Simulation summary

According to PBEsol, trigonal Al₂MnV₃C₂ in P3m1 has a net magnetic moment of 0.19 μB per atom.
According to rVV10, monoclinic VHfSe₂Te₂ in Cm has a net magnetic moment of 0.21 μB per atom.
At the rVV10 level, monoclinic VHfSe₃Te in Pm (at the lattice parameters of HfTaSe₃Te) shows a net magnetic moment of 0.21 μB per atom.
According to LDA, trigonal NiCoPt in P3m1 has a net magnetic moment of 0.90 μB per atom.
According to r2SCAN, tetragonal Fe₂Ca₃O₅Cl₂ in I4/mmm has a net magnetic moment of 0.78 μB per atom.
At the r2SCAN level, rhombohedral Pd₃Co₅ in R3m (at 10 GPa) shows a net magnetic moment of 1.30 μB per atom.
At the optPBE-vdW level, tetragonal Co₂Fe₄SiGe in P4̄m2 (+2.25% shear, axes [001] and [100]) shows a net magnetic moment of 1.24 μB per atom.
According to SOGGA11, monoclinic HfVTiTaS₈ in P2/m has a net magnetic moment of 0.13 μB per atom.
According to optPBE-vdW, Cr2Ir3Pt3 in Fmmm has a net magnetic moment of 0.50 μB per atom.
At the PBEsol+SOC level, hexagonal PtCo₆Rh in P6̄m2 shows a net magnetic moment of 1.40 μB per atom.
According to MS-PBEl, FePbGe in Pbcm has a net magnetic moment of 0.75 μB per atom.
At the LDA level, tetragonal MnScAsO in P4/nmm (AFM ↑↓↑↓) shows a net magnetic moment of 0.00 μB per atom.
According to LDA, tetragonal Mn₂Zr₂CSn₂ in I4/mmm (at the lattice parameters of Mn₂Zr₂CGe₂) has a net magnetic moment of 0.24 μB per atom.
At the r2SCAN level, ErNiSb in F-43m (on the lattice of ErNiBi) shows a net magnetic moment of 1.00 μB per atom.
According to PBEsol+U+SOC, double perovskite MoNiBa₂O₆ has a net magnetic moment of 0.20 μB per atom.
According to PBEsol, tetragonal Ru₂V₂Ti₂TaZr in P4̄m2 has a net magnetic moment of 0.00 μB per atom.